First-principles data

BaLiB<sub>3</sub>S<sub>6</sub> in Cc, +1% biaxial strain in the (001) plane / PET-OMat-S (machine-learned potential) / energy relative to the unstrained cell: 0.669 meV/atom / mean in-plane stress, positive in tension: 0.452 GPa
PbMg in Pmma, -1% uniaxial strain along [010] / EAM (force field) (remark: doubtful: it relaxed to a cell whose proportions differ from the given one's by over 8%) / energy relative to the unstrained cell: 0.297 meV/atom / uniaxial stress, positive in tension: -0.381 GPa
Sn<sub>3</sub>Ag<sub>11</sub>NiSb in Pm, -2% biaxial strain in the (100) plane / MACE-MPA-0 (machine-learned potential) / energy relative to the unstrained cell: 3.423 meV/atom / mean in-plane stress, positive in tension: -1.472 GPa
SnGeTe<sub>2</sub> in Pm, +3% biaxial strain in the (001) plane / PET-OMat-S (machine-learned potential) / energy relative to the unstrained cell: 12.94 meV/atom / mean in-plane stress, positive in tension: 1.972 GPa
Ga3AsP2O12 in C2, -0.8% biaxial strain in the (001) plane / CHGNet 0.3.0 (machine-learned potential) / energy relative to the unstrained cell: 0.194 meV/atom / mean in-plane stress, positive in tension: -0.254 GPa
Ir<sub>2</sub>Co<sub>3</sub>Si<sub>10</sub> in R-3m, -1.6% biaxial strain in the (010) plane / PET-OMat-S (machine-learned potential) / energy relative to the unstrained cell: 5.218 meV/atom / mean in-plane stress, positive in tension: -3.814 GPa
PbSi<sub>3</sub>Ge<sub>4</sub> in P3m1, -4.5% biaxial strain in the (0001) plane, other dimensions held / MACE-MPA-0 (machine-learned potential) / energy relative to the unstrained cell: 49.46 meV/atom / mean in-plane stress, positive in tension: -8.194 GPa
Al<sub>3</sub>In<sub>2</sub>P<sub>5</sub> in Imm2, -1% biaxial strain in the (100) plane / PET-OMAD-S+D3(BJ) (machine-learned potential) / energy relative to the unstrained cell: 2.073 meV/atom / mean in-plane stress, positive in tension: -1.522 GPa
ScCdInO4 in R3m, -1% biaxial strain in the (11-20) plane / PBEsol / energy relative to the unstrained cell: 1.504 meV/atom / mean in-plane stress, positive in tension: -1.612 GPa
AlIn<sub>2</sub>Sb<sub>3</sub> in P3m1, -2% uniaxial strain along [11-20] / PBE / energy relative to the unstrained cell: 2.248 meV/atom / uniaxial stress, positive in tension: -1.130 GPa
CsKHCl in P4mm, +1.2% uniaxial strain along [001] / SevenNet-l3i5 (machine-learned potential) / energy relative to the unstrained cell: 0.264 meV/atom / uniaxial stress, positive in tension: 0.203 GPa
ZrTi<sub>2</sub>Ba<sub>3</sub>O<sub>9</sub> in Cmmm, -2.4% biaxial strain in the (001) plane / PBE / energy relative to the unstrained cell: 17.51 meV/atom / mean in-plane stress, positive in tension: -8.711 GPa
Co<sub>2</sub>Fe in P-6m2, -2.4% biaxial strain in the (0001) plane / EAM (force field) / energy relative to the unstrained cell: 14.77 meV/atom / mean in-plane stress, positive in tension: -9.534 GPa
YNbO<sub>4</sub> (yttrium niobate) in P2/c, -1% biaxial strain in the (010) plane / PBEsol / energy relative to the unstrained cell: 2.776 meV/atom / mean in-plane stress, positive in tension: -3.481 GPa
double perovskite Pb<sub>2</sub>MgTeO<sub>6</sub> in Fm-3m, -0.75% biaxial strain in the (001) plane / r²SCAN / energy relative to the unstrained cell: 1.095 meV/atom / mean in-plane stress, positive in tension: -1.868 GPa
ZrTiO<sub>4</sub> (zirconium titanate) in Pmn2<sub>1</sub>, -1% biaxial strain in the (001) plane / PET-OMat-S (machine-learned potential) / energy relative to the unstrained cell: 2.105 meV/atom / mean in-plane stress, positive in tension: -2.836 GPa